Calculated properties

| formula | symmetry | case | functional | remark | result | expt. |
|---|---|---|---|---|---|---|
| ordered Mo0.25W0.75S2 | Imm2, No. 44 | +1.6% (001) biaxial strain | MACE-MPA-0+D3(BJ) (machine-learned potential) | - | total energy per atom referenced to zero strain 4.825 meV/atom; avg. in-plane stress (+ = tension) 2.612 GPa | - |
| WCo2 | P-3m1, No. 164 | - | DFT (r2SCAN) | - | DOS within ~0.2 eV of EF 0.793 states/eV per atom; average electron speed at the Fermi level 3.380 10⁵ m/s; degree of spin polarisation around EF -51.86 %; largest local magnetic moment (spin contribution) 1.650 Bohr magnetons | - |
| strontium stannate | P4/mbm, No. 127 | - | DFT (PBEsol) | - | heat of formation -2.32 eV atom⁻¹ | - |
| SnGeSi4 | P3m1, No. 156 | -0.75% strain applied along the [1-100] axis | DFT-LDA | without LO-TO splitting | highest optical phonon frequency at Γ 477 cm^-1 | - |
| K2AgCoF6 | Fm-3m | +1% biaxial strain in the (001) plane, other dimensions held | DFT (PBEsol) | doubtful: the cells may differ in a second way, such as a distortion that only some of them made, so their differences needn't come from the stated change | net magnetization 0.34 μ_B/atom | - |
| B20 iron monosilicide | - | external pressure of 8 GPa | DFT (PBE) | doubtful: the gap is so narrow that the bands may be crossed or inverted | computed E_gap 0.14 eV | FeSi (ε, B20, P213) at ambient pressure: band gap 0.06 eV |
| BaSrZr2O6 | R3m | - | DFT-LDA | - | computed minimum direct energy gap 3.334 eV | - |
| GeSb2SeTe3 | R3m, No. 160 | -1.5% (0001) biaxial strain | rVV10 | doubtful: the gap is so narrow that the bands may be crossed or inverted | computed minimum direct energy gap 0.181 eV | - |
| ordered Hf0.5Zr0.5S2 | P2_1/m, No. 11 | - | WC | - | computed minimum direct energy gap 0.959 eV | - |
| boron trioxide | R-3c, No. 167 | - | GLLB-SC | - | computed E_gap 8.80 eV | B2O3 (amorphous): optical gap 7.2 eV |
| Ti4VN5 | R-3m, No. 166 | +0.75% (11-20) biaxial strain | DFT (PBEsol) | - | atomic volume 9.2 Å³ per atom | - |
| ScFe5 | P6/mmm, No. 191 | - | DFT-LDA | - | DOS within ~0.2 eV of EF 1.028 states/eV per atom; degree of spin polarisation around EF -1.33 %; largest local magnetic moment (spin contribution) 1.860 Bohr magnetons | - |
| NbMnSi | P-62m | +1.5% biaxial strain in the (0001) plane | DFT (PBEsol) | - | lattice parameter a 6.461 Å; c 3.369 Å; ρ_calc 7.196 g cm⁻³; mean nearest-neighbour distance 2.444 Å; shortest Nb–neighbor distance in the first coordination shell 2.585 Å; longest Nb–neighbour distance in the first coordination sphere 2.846 Å | unstrained NbMnSi (Fe2P type, P-62m): a = 6.416, c = 3.553 Å (293 K) |
| SrTiNi2Sb2 | R3m | - | DFT (PBE) | - | atomic volume 21.6 Å³ per atom | - |
| HfZrTiN3 | P3m1, No. 156 | +1.5% (0001) biaxial strain | DFT (PBE) | - | lattice parameter a 3.216 Å; c 7.620 Å; ρ_calc 8.749 g cm⁻³; mean nearest-neighbour distance 2.226 Å; shortest Zr–neighbor distance in the first coordination shell 2.270 Å; longest Zr–neighbour distance in the first coordination sphere 2.324 Å | - |
| ordered Ge0.375Si0.625 | P3m1, No. 156 | -1.5% (0001) biaxial strain | GFN1-xTB (tight binding) | without LO-TO splitting | highest optical phonon frequency at Γ 460 cm^-1 | - |